Computed values

Crystal; Space group; Case; Theory; Remark; Result
InGaZnO4 in the amorphous state; -; "O atom (neighbours Ga at 1.93 Å (which has 4 O), Zn at 1.94 Å (4 O), Ga at 2.16 Å (4 O), In at 2.17 Å (5 O); 2.1 Å from the defect) at an O vacancy (charge +1; the missing O was bonded to 1 Ga and 2 Zn; nearest metals Zn at 1.8 Å, Ga at 1.8 Å, Zn at 2.3 Å, Zn at 2.6 Å and Zn at 3.2 Å)"; DFT (r2SCAN); "not checked against measurements; a learned potential made the glass; it may ionize in a larger cell; this form is never the stable one in HSE06"; "isotropic ¹⁷O hyperfine coupling -63.0 MHz; principal ¹⁷O hyperfine value (smallest in size) -53.8 MHz; principal ¹⁷O hyperfine value (middle in size) -54.0 MHz; principal ¹⁷O hyperfine value (largest in size) -81.1 MHz"
SiC; P63mc; Sn_Si at the Si core of the basal-plane 30° Shockley partial dislocation, 4H polytype, Burgers vector 1/3⟨1-100⟩, line along ⟨11-20⟩, glide plane (0001), core structure: glide set, with its core atoms paired along the line, one defect per 12.3 Å of line; HSE06 on r2SCAN geometries; not checked against measurements; "most stable charge state (at the core, Fermi level at mid-gap) 0.00 e; most stable charge state (in the bulk, Fermi level at mid-gap) 0.00 e"
the reaction COOH* → CO2* + H* on Ir(111); -; -; r2SCAN+rVV10//rev-vdW-DF2; the same calculation in rev-vdW-DF2 missed its lab check; activation barrier from the adsorbed reactant 1.11 eV
an isolated pair of neutral Mn and Cs atoms; -; lowest electronic state found, the interaction energy over the bare nuclei's repulsion; scalar-relativistic r2SCAN; not checked against measurements; "screening function (2.2 Å apart) 0.000214; screening function (2.4 Å apart) 0.000129; screening function (2.6 Å apart) 6.96e-05; screening function (2.8 Å apart) 2.78e-05; screening function (3 Å apart) 2.41e-07; screening function (3.25 Å apart) -1.73e-05"
Mo((CH3)3CN)2(N(CH3)2)2 adsorbed on Mo(110) precovered with 1.1 (CH3)3CN per nm²; -; lateral cell area: 1.75 nm²; rev-vdW-DF2; an adsorbed state may be short-lived; "net Bader charge on the adsorbate -1.61 e; work function change on adsorption -0.89 eV; highest harmonic wavenumber of the adsorbate 3064 cm-1"
a-In–Ga–Zn–O with cation ratio In:Ga:Zn = 2:1:1; -; "O atom (of those within 4 Å) whose 1s level changes most at an O vacancy holding one H (charge -1; with two electrons trapped on metals)"; HSE06 on r2SCAN geometries; "such values missed their lab check; a learned potential made the glass; most sites may ionize in a larger cell; some sites aren't minima in HSE06; some sites include a lasting rearrangement of the glass; most sites are probably less stable than at charge +1"; "size of the quadrupole coupling C_Q of ¹⁷O (mean over 17 sites) 4.31 MHz; size of the quadrupole coupling C_Q of ¹⁷O (lowest of 17 sites) 1.77 MHz; size of the quadrupole coupling C_Q of ¹⁷O (highest of 17 sites) 6.36 MHz; scatter (1σ) of the size of the quadrupole coupling C_Q of ¹⁷O (over 17 sites) 1.43 MHz; size of the quadrupole coupling C_Q of ¹⁷O (mean over the 4 sites where it's bonded to 2 In and 1 Ga) 5.24 MHz; size of the quadrupole coupling C_Q of ¹⁷O (mean over the 3 sites where it's bonded to 3 In) 5.57 MHz"
model SiOCH: methylated a-SiO2, 2.8 Si-CH3 nm⁻², 1.4 OH nm⁻²; -; "reaction O-H* + Ru(acac)2(CO)2 → O-Ru(acac)(CO)2* + Hacac (Ru(acac)2(CO)2 = bis(acetylacetonato)dicarbonylruthenium) at a full inhibitor layer of bis(dimethylamino)dimethylsilane (bound by SiMe2(NMe2)2 + H* → SiC4H12N* + C2H7N; 0.7 per nm²), 1.45 nm² supercell, gas pressure 10 Pa"; transition-state theory on ωB97M-V//r2SCAN+rVV10; "not checked against measurements; from a constrained structure, not a true saddle; one patch of a glass that a learned potential made; the slab may have a lower form; with estimated vibrations"; "log10 of the net rate per site in s⁻¹, ignoring competing reactions (150 °C) -15.3; log10 of the net rate per site in s⁻¹, ignoring competing reactions (250 °C) -11.9; log10 of the net rate per site in s⁻¹, ignoring competing reactions (350 °C) -9.6"
a-In–Ga–Zn–O with cation ratio In:Ga:Zn = 2:3:1; -; "Ga atom (bonded to 4 O; to 5 O without the defect; 2.36 Å from the defect) at an O vacancy (charge +2; the missing O was bonded to 1 In and 2 Ga; nearest metals Ga at 2.2 Å, In at 2.3 Å, Ga at 2.4 Å, Ga at 3.4 Å and Zn at 3.5 Å)"; DFT (r2SCAN); "not checked against measurements; a learned potential made the glass; without the cell's charged background, about 0.2 eV higher per unit of positive charge; with the core hole its sign may differ"; "initial-state Ga 1s binding-energy shift (relative to its element's mean in the defect-free film) -0.15 eV; initial-state Ga 1s binding-energy shift (relative to the same atom without the defect) 0.30 eV"
bare (111)-oriented copper surface; -; ordered monolayer of the amine C8H19N (R-NH2 → RNH2*, R = octyl), 3.64 molecules/nm², 1 per cell; rev-vdW-DF2; "this kind of calculation missed its lab check; such changes were mostly too negative"; change in work function on coating -2.41 eV
amorphous In-Zn oxide (In:Zn = 1:3); -; O atom (bonded to 1 In and 3 Zn at 1.93 to 2.11 Å), defect-free, quenched sample 1; DFT (r2SCAN); "such values missed their lab check; a learned potential made the glass"; "quadrupole coupling C_Q of ¹⁷O 4.54 MHz; field-gradient asymmetry η 0.12"
O-precovered Ru(0001) (0.25 ML, hcp sites, 2×2); -; Cl atom (bonded to B) of intact adsorbed BCl3, θ = 0.99 nm⁻²; r2SCAN ΔSCF on r2SCAN+rVV10 geometries; "not checked against measurements; at best metastable, as a reacted form is lower"; "core-level Cl 2p3/2 binding-energy shift (relative to Cl bonded to B in gaseous BCl3, after adding the adsorbate-free surface's work function) -2.97 eV; initial-state part of the Cl 2p3/2 shift (relative to Cl bonded to B in gaseous BCl3, after adding the adsorbate-free surface's work function) -0.65 eV; final-state (screening) part of the Cl 2p3/2 shift (relative to Cl bonded to B in gaseous BCl3, after adding the adsorbate-free surface's work function) -2.32 eV"
one adsorbed Ru atom on an Ag(100) substrate; -; -; transition-state theory on r2SCAN+rVV10; this method missed its lab check on barriers; "rate per path of hopping in the easiest direction (25 °C) 0.58 s⁻¹; rate per path of hopping in the easiest direction (100 °C) 220 s⁻¹; rate per path of hopping in the easiest direction (250 °C) 190000 s⁻¹; rate per path of hopping in the easiest direction (400 °C) 8.4e+06 s⁻¹"
zinc-blende GaP; F-43m; Zn_i center, in the q = +2 charge state; HSE06 (partly with r2SCAN force constants) + T-matrix; "not checked against measurements; the defect's scattering is probably a little low; a weak resonance can come from the cell's size"; resonant phonon-scattering frequency 2.3 THz
CuAl2; I4/mcm; vacancy-mediated migration of Hf, substituting for Al, as a complex with a vacant Al site; RPBE on r2SCAN geometries; the same calculation in r2SCAN missed its lab check; activation energy of diffusion at a fixed vacancy concentration 0.60 eV
bare α-Al2O3(0001); -; "C atom (bonded to N and 2 C; C-N 1.36 Å, C-C 1.40 to 1.41 Å) of intact adsorbed benzotriazole, coverage 0.73 per nm²"; PBEsol ΔSCF on r2SCAN+rVV10 geometries; its lab check passed, but had no case like this; core-level C 1s binding energy (from the vacuum level of the adsorbate-free surface, calibrated to one measured line) 290.99 eV
W(CH3)Br(a) → WBr(a) + CH3(a) on the tungsten (110) surface; -; -; harmonic transition-state theory on r2SCAN+rVV10//rev-vdW-DF2; the same calculation in rev-vdW-DF2 missed its lab check on barriers; "log10 of the forward rate constant in s⁻¹ (200 °C) 2.6; log10 of the forward rate constant in s⁻¹ (300 °C) 4.4; log10 of the forward rate constant in s⁻¹ (400 °C) 5.7; log10 of the backward rate constant in s⁻¹ (300 °C, per site at unit coverages) 4.9"
Si-I; -; (Zn_Si + F_i) complex, charge +1, spin 1, about Cs symmetry, nucleus: F with 1 Si at 1.64 Å and 1 Zn at 2.09 Å, part of the defect, 3.1 Å from the atom with the most spin; r2SCAN on HSE06 geometries; "the ground state is unsure; not fully relaxed; sensitive to the k-mesh; in a test radical the isotropic part was over 25% off the all-electron value"; "isotropic ¹⁹F hyperfine coupling a 5.08 MHz; axial ¹⁹F hyperfine coupling b (A∥ = a + 2b) -2.34 MHz"
clean Al(111) surface after uptake of 10.9 H atoms/nm²; -; A = 0.83 nm² per surface cell; r2SCAN+rVV10; a rebuilt layer, which a real surface needn't reach; number of broken back bonds in the cell 8
nickel–rhenium neutral-atom pair in isolation; -; lowest-lying state found, measured from the free-atom dissociation limit; scalar-relativistic ωB97M-V; not checked against measurements; "interaction energy (0.8 Å apart) 406.0 eV; interaction energy (0.9 Å apart) 235.5 eV"
amorphous In-Zn oxide (In:Zn = 2:1); -; 96 O atoms, defect-free, quenched sample 2; HSE06 on r2SCAN geometries; "such values missed their lab check; a learned potential made the glass"; "mean size of the quadrupole coupling C_Q of ¹⁷O (over all) 2.79 MHz; mean size of the quadrupole coupling C_Q of ¹⁷O (over the 20 bonded to 3 metals) 4.41 MHz; mean size of the quadrupole coupling C_Q of ¹⁷O (over the 75 bonded to 4 metals) 2.35 MHz"
rearranged bare monoclinic HfO2(001) after adsorption of 5.7 HBr/nm²; -; A = 1.05 nm² per surface cell; r2SCAN+rVV10; a rebuilt layer, which a real surface needn't reach; number of broken back bonds in the cell 5
amorphous In-Ga-Zn oxide (In:Ga:Zn = 4:2:3); -; "In atom (bonded to 4 O and 1 H; to 5 O without the defect; 2.06 Å from the defect) at an O vacancy holding one H (charge -1; as H on metal; the missing O was bonded to 2 In and 2 Zn; nearest metals Zn at 1.8 Å, Zn at 1.9 Å, In at 2.1 Å, In at 2.5 Å and Zn at 3.6 Å)"; DFT (r2SCAN); "not checked against measurements; a learned potential made the glass; it may ionize in a larger cell; metals trap two of the electrons, and in HSE06 such forms are almost never as stable as charge +1; without the cell's charged background, about 0.2 eV higher per unit of positive charge; with the core hole its sign may differ"; "initial-state In 1s binding-energy shift (relative to its element's mean in the defect-free film) 0.60 eV; initial-state In 1s binding-energy shift (relative to the same atom without the defect) 0.64 eV"
single Ir atom adsorbed on TiN(111) with a complete O overlayer at the bulk-continuation N sites; -; -; r2SCAN+rVV10; an idealized termination; "distance to the nearest O atom (at the easiest hop's saddle) 1.88 Å; height above the clean surface's outermost atom (at the easiest hop's saddle) 0.94 Å; Bader charge (at the easiest hop's saddle) -0.02 e; magnitude of its Hirshfeld spin moment (at the easiest hop's saddle) 0.00 μB"
otherwise H-covered Ge(110); -; reaction GaCl3(g) → GaCl2* + Cl* (dissociative adsorption) at two bonded surface atoms (bare Ge and bare Ge), 1.36 nm² cell; rev-vdW-DF2//r2SCAN+rVV10; not checked against measurements; reaction energy (from the separated reactants to the product) -1.72 eV